Calculated properties

hybrid DFT (HSE06) run on Li2ZnF4 (C2/m, monoclinic) finished: κ_lat (a axis, 300 K, HSE06 BTE) = 3.83 W/(m·K), lattice thermal conductivity κb at room temperature from HSE06 BTE calculations = 6.31 W/(m·K), BTE-predicted c-direction phonon thermal conductivity κph at room temperature in HSE06 = 4.27 W/(m·K), Λ50 at room temperature (phonon BTE, HSE06) = 15.1 nm, orientation-averaged phonon thermal conductivity at room temperature excluding phonon-isotope scattering (BTE with the HSE06 hybrid functional) = 4.93 W/(m·K), Γ_4ph/Γ_total of heat-carrying modes (300 K, BTE, HSE06) = 15.2 %
hybrid DFT (HSE06) run on dolomite-type MgSn(BO3)2 finished: κ_lat (a axis, 300 K, HSE06 BTE) = 15.93 W/(m·K), lattice thermal conductivity κb at room temperature from HSE06 BTE calculations = 15.93 W/(m·K), BTE-predicted c-direction phonon thermal conductivity κph at room temperature in HSE06 = 10.73 W/(m·K), Λ50 at room temperature (phonon BTE, HSE06) = 51.4 nm, orientation-averaged phonon thermal conductivity at room temperature excluding phonon-isotope scattering (BTE with the HSE06 hybrid functional) = 14.84 W/(m·K), Γ_4ph/Γ_total of heat-carrying modes (300 K, BTE, HSE06) = 3.3 %
hybrid DFT (HSE06) run on Ho2Te3 (Fddd, orthorhombic) finished: κ_lat (a axis, 300 K, HSE06 BTE) = 1.97 W/(m·K), lattice thermal conductivity κb at room temperature from HSE06 BTE calculations = 2.25 W/(m·K), BTE-predicted c-direction phonon thermal conductivity κph at room temperature in HSE06 = 2.04 W/(m·K), Λ50 at room temperature (phonon BTE, HSE06) = 67.5 nm, orientation-averaged phonon thermal conductivity at room temperature excluding phonon-isotope scattering (BTE with the HSE06 hybrid functional) = 2.09 W/(m·K), Γ_4ph/Γ_total of heat-carrying modes (300 K, BTE, HSE06) = 5.5 %
hybrid DFT (HSE06) run on YInO3 (P63cm) finished: κ_lat (a axis, 300 K, HSE06 BTE) = 11.21 W/(m·K), lattice thermal conductivity κb at room temperature from HSE06 BTE calculations = 11.21 W/(m·K), BTE-predicted c-direction phonon thermal conductivity κph at room temperature in HSE06 = 12.17 W/(m·K), Λ50 at room temperature (phonon BTE, HSE06) = 87.5 nm, orientation-averaged phonon thermal conductivity at room temperature excluding phonon-isotope scattering (BTE with the HSE06 hybrid functional) = 11.54 W/(m·K), Γ_4ph/Γ_total of heat-carrying modes (300 K, BTE, HSE06) = 3.2 %
hybrid DFT (HSE06) run on Ba2YInTe5 (Cmc21) finished: κ_lat (a axis, 300 K, HSE06 BTE) = 1.70 W/(m·K), lattice thermal conductivity κb at room temperature from HSE06 BTE calculations = 0.50 W/(m·K), BTE-predicted c-direction phonon thermal conductivity κph at room temperature in HSE06 = 0.70 W/(m·K), Λ50 at room temperature (phonon BTE, HSE06) = 16.7 nm, orientation-averaged phonon thermal conductivity at room temperature excluding phonon-isotope scattering (BTE with the HSE06 hybrid functional) = 0.97 W/(m·K), Γ_4ph/Γ_total of heat-carrying modes (300 K, BTE, HSE06) = 10.0 %
hybrid DFT (HSE06) run on Ca2ZrO4 (Pbam) finished: κ_lat (a axis, 300 K, HSE06 BTE) = 6.26 W/(m·K), lattice thermal conductivity κb at room temperature from HSE06 BTE calculations = 6.03 W/(m·K), BTE-predicted c-direction phonon thermal conductivity κph at room temperature in HSE06 = 12.89 W/(m·K), Λ50 at room temperature (phonon BTE, HSE06) = 22.2 nm, orientation-averaged phonon thermal conductivity at room temperature excluding phonon-isotope scattering (BTE with the HSE06 hybrid functional) = 8.48 W/(m·K), Γ_4ph/Γ_total of heat-carrying modes (300 K, BTE, HSE06) = 6.4 %
hybrid DFT (HSE06) run on BaIn2P2 (P21/m, monoclinic) finished: κ_lat (a axis, 300 K, HSE06 BTE) = 2.24 W/(m·K), lattice thermal conductivity κb at room temperature from HSE06 BTE calculations = 4.21 W/(m·K), BTE-predicted c-direction phonon thermal conductivity κph at room temperature in HSE06 = 1.50 W/(m·K), Λ50 at room temperature (phonon BTE, HSE06) = 29.2 nm, orientation-averaged phonon thermal conductivity at room temperature excluding phonon-isotope scattering (BTE with the HSE06 hybrid functional) = 2.64 W/(m·K), Γ_4ph/Γ_total of heat-carrying modes (300 K, BTE, HSE06) = 9.2 %
hybrid DFT (HSE06) run on BaZnAsF (P4/nmm, tetragonal) finished: κ_lat (a axis, 300 K, HSE06 BTE) = 4.19 W/(m·K), lattice thermal conductivity κb at room temperature from HSE06 BTE calculations = 4.19 W/(m·K), BTE-predicted c-direction phonon thermal conductivity κph at room temperature in HSE06 = 2.84 W/(m·K), Λ50 at room temperature (phonon BTE, HSE06) = 23.3 nm, orientation-averaged phonon thermal conductivity at room temperature excluding phonon-isotope scattering (BTE with the HSE06 hybrid functional) = 3.77 W/(m·K), Γ_4ph/Γ_total of heat-carrying modes (300 K, BTE, HSE06) = 6.7 %